DFT results

r2SCAN run on monoclinic O2Zr, point defect Te_O, charge +2, on the O site with 3 Zr at 2.05 to 2.16 Å, atom: Te with 3 O at 2.17 to 2.64 Å and 7 Zr at 2.63 to 3.62 Å, part of the defect finished: ground-state Bader charge of Te = 0.22 e
r2SCAN run on CdTe, As_Te–V_Te center, charge +1, atom: Te with 4 Cd at 2.76 to 2.88 Å, 4.7 Å from the defect finished: ground-state Bader charge of Te = -0.59 e, defect-induced change in the Bader charge on tellurium = 0.01 e
r2SCAN on r2SCAN+rVV10 geometries run on (101) face of alpha-cristobalite SiO2 carrying 4.9 hydroxyls per square nanometre as single silanols, Te atom (in C5H14OSbSiTe; bonded to Si and Sb) of the adsorbed product of the step O-Sb(OEt)2* + Te(SiMe3)2 → O-Sb(OEt)(Te(SiMe3))* + SiMe3(OEt) (earlier: Sb(OEt)3 binds at O-H and loses OEt as EtOH), surface concentration Γ = 0.61 nm⁻² (remark: the product may have lower forms) finished: Bader charge on Te in the ground state = -0.65 e